Calculated properties

formula, symmetry, system, method, remark, result
Al7BN8, Cm, "Ca_Al center, chemically ordered alloy, 4b site, 4 N neighbors, mean bond length 1.90 Å", r²SCAN with HSE06 band edges + a polaron self-interaction correction, a lower state may be missing; the host's gap may be too narrow; this method missed its lab check, transition level above valence band (0/-1) 1.48 eV; transition level below conduction band (0/-1) 3.60 eV
corundum (Al2O3), -, "Fe_i center, total magnetic moment 2 μB for q = +4 and 1 μB for q = +3", DFT (r2SCAN), an unsure charge correction; one charge would lose its carrier to a band; this method missed its lab check, transition level above valence band (+4/+3) -0.18 eV; transition level below conduction band (+4/+3) 7.34 eV
ordered ZnSe0.25S0.75, P-43m, "Sn_S center, alloy with ordered site occupancies", DD-RSH-CAM, -, transition level above valence band (+4/+2) 1.04 eV; transition level below conduction band (+4/+2) 2.67 eV; transition level above valence band (+2/+1) 1.29 eV; transition level below conduction band (+2/+1) 2.42 eV; transition level above valence band (+1/0) 1.77 eV; transition level below conduction band (+1/0) 1.94 eV
tetragonal GeO2, -, "Tc_Ge center, total magnetic moment 1 μB for q = +2 and 2 μB for q = +1", DFT (r2SCAN), this method missed its lab check, transition level above valence band (+2/+1) 0.05 eV; transition level below conduction band (+2/+1) 2.45 eV
luzonite Ga0.75Al0.25As, P-43m, "Pd_Ga center, alloy with ordered site occupancies", hybrid DFT (HSE06), less sure for a partly filled d or f shell, transition level above valence band (+1/0) 0.24 eV; transition level below conduction band (+1/0) 1.44 eV; transition level above valence band (0/-1) 0.64 eV; transition level below conduction band (0/-1) 1.03 eV; transition level above valence band (-1/-2) 1.14 eV; transition level below conduction band (-1/-2) 0.53 eV
extra Ni atom in PSG with P:Si = 1:8, -, "cell average, taking the minimum-energy configuration from each cell", PBEsol on r²SCAN geometries, not checked against measurements; the glass is a bond-switching model; this method may prefer other sites, transition level above valence band (+1/0) 2.74 eV; transition level above valence band (0/-1) 3.66 eV
GaAl3P4, P-43m, "Au on Al's site, an ordered alloy", hybrid DFT (HSE06), "spin-orbit coupling matters here, and is left out; less sure for a partly filled d or f shell", transition level above valence band (+1/0) 0.24 eV; transition level below conduction band (+1/0) 2.06 eV; transition level above valence band (0/-1) 0.93 eV; transition level below conduction band (0/-1) 1.38 eV; transition level above valence band (-1/-2) 1.39 eV; transition level below conduction band (-1/-2) 0.91 eV
ordered Sc0.125Al0.875N, Cm, "K_Al center, atomically ordered alloy, substitution at the 2a Wyckoff site, 4 neighbouring N atoms, average site–N distance 1.91 Å", hybrid DFT (HSE06), the host's gap may be too narrow, transition level above valence band (+2/+1) 0.43 eV; transition level below conduction band (+2/+1) 4.92 eV; transition level above valence band (+1/0) 1.07 eV; transition level below conduction band (+1/0) 4.27 eV
ordered Hf0.5Zr0.5O2, Pc, "W_Hf-Ga_Hf complex, atomically ordered alloy, global-minimum geometry for each charge state q", hybrid DFT (HSE06), not checked against measurements, transition level above valence band (+1/0) 3.34 eV; pressure coefficient of the transition level's height above the valence band (+1/0) 2 meV/GPa; pressure coefficient of the transition level's depth below the conduction band (+1/0) 9 meV/GPa
Al_W–V_Se complex in free-standing monolayer 2H-WSe2, -, -, hybrid DFT (HSE06), a charge is only barely stable; such values missed their lab check, transition level above valence band (+1/0) 0.14 eV; transition level below conduction band (+1/0) 1.94 eV; transition level relative to the vacuum level (+1/0) -5.34 eV
monoclinic Ga2O3, -, "Li_Ga-Fe_Ga complex, lowest formation energy configuration for each q", DD-r²SCAN, its two charges lie on unlike sites or axes; not checked against measurements, transition level above valence band (-1/-2) 2.17 eV; pressure coefficient of the transition level's height above the valence band (-1/-2) 29 meV/GPa; pressure coefficient of the transition level's depth below the conduction band (-1/-2) 16 meV/GPa
diamond cubic Si, -, "N_i-Ge_Si complex, total magnetic moment 0 μB for q = +1 and 1 μB for q = 0", DFT (r2SCAN), this method missed its lab check, transition level above valence band (+1/0) 0.25 eV; transition level below conduction band (+1/0) 0.53 eV
zircon-type ZrSiO4, -, As_i center, G0W0 from r²SCAN + r²SCAN relaxation energies, a lower state may be missing; the host's gap may be too narrow; not converged with the cell's size; not checked against measurements, transition level above valence band (+1/-1) 4.36 eV; transition level above valence band (-1/-3) 5.45 eV
zinc-blende GaP, F-43m, "Hf on Ga's site, in its lowest form at each charge", hybrid DFT (HSE06), not checked against measurements, transition level above valence band (+1/0) 1.55 eV; pressure coefficient of the transition level's height above the valence band (+1/0) -8 meV/GPa; pressure coefficient of the transition level's depth below the conduction band (+1/0) -12 meV/GPa
cubic GaAs, -, "F_As center, total magnetic moment 1 μB for q = +1 and 0 μB for q = 0", DFT (r2SCAN), one charge is never the lowest (negative U); it has rearranged away from the named sites; this method missed its lab check, transition level above valence band (+1/0) 0.09 eV; transition level below conduction band (+1/0) 0.87 eV
ordered AlSb0.5As0.5, P-4m2, "Ag_Al center, alloy with ordered site occupancies", hybrid DFT (HSE06), "spin-orbit coupling matters here, and is left out; less sure for a partly filled d or f shell; a less sure level", transition level above valence band (0/-1) 0.52 eV; transition level below conduction band (0/-1) 0.82 eV
ordered Mg0.5Zn0.5O, Pmc2_1, "N_i center, alloy with ordered site occupancies", r²SCAN with HSE06 band edges + a polaron self-interaction correction, a lower state may be missing; an unsure finite-size correction; a charge may not be stable; the host's gap may be too narrow, transition level above valence band (+3/+2) 0.49 eV; transition level below conduction band (+3/+2) 3.38 eV
monoclinic HfO2, -, "Zr_Hf-Zr_Hf complex, total magnetic moment 0 μB for q = 0 and 1 μB for q = -1", DFT (r2SCAN), one charge would lose its carrier to a band; this method missed its lab check, transition level above valence band (0/-1) 4.61 eV; transition level below conduction band (0/-1) -0.02 eV
diamond-cubic Ge, Fd-3m, "Mo_Ge center, lowest formation energy configuration for each q", hybrid DFT (HSE06), the spin is unsure, transition level above valence band (0/-1) 0.72 eV; pressure coefficient of the transition level's height above the valence band (0/-1) -4 meV/GPa; pressure coefficient of the transition level's depth below the conduction band (0/-1) 55 meV/GPa
Si2N2O, Cmc21, "B on Si's site next to a vacancy of N, in its lowest form at each charge", hybrid DFT (HSE06), the pair may not be bound; its two charges lie on unlike sites or axes; not checked against measurements, transition level above valence band (0/-2) 5.30 eV; pressure coefficient of the transition level's height above the valence band (0/-2) 46 meV/GPa; pressure coefficient of the transition level's depth below the conduction band (0/-2) 12 meV/GPa
4H-SiC, -, "S_C-B_C complex, lowest formation energy configuration for each q", DFT (r2SCAN), not checked against measurements, transition level above valence band (0/-1) 2.57 eV; pressure coefficient of the transition level's height above the valence band (0/-1) 6 meV/GPa; pressure coefficient of the transition level's depth below the conduction band (0/-1) -4 meV/GPa
beta-Si3N4, -, "C_Si center, total magnetic moment 1 μB for q = +1 and 0 μB for q = 0", DFT (r2SCAN), one charge would lose its carrier to a band; this method missed its lab check, transition level above valence band (+1/0) 0.00 eV; transition level below conduction band (+1/0) 4.99 eV
ordered Mg0.125Zn0.875Se, F-43m, "Pb_Zn center, chemically ordered alloy, 4b site, 4 Se neighbors, mean bond length 2.47 Å", G0W0 from r²SCAN + r²SCAN relaxation energies, "spin-orbit coupling matters here, and is left out; the host's gap may be too narrow; not converged with the cell's size; not checked against measurements", transition level above valence band (+2/+1) 0.54 eV; transition level above valence band (+1/0) 1.13 eV
an extra Ru atom in amorphous La2Hf2O7, -, mean over cells' lowest sites, PBEsol on r²SCAN geometries, not checked against measurements; a learned potential made the glass, transition level above valence band (+4/+2) 1.18 eV; transition level above valence band (+2/+1) 1.62 eV; transition level above valence band (+1/0) 1.68 eV; transition level above valence band (0/-1) 3.22 eV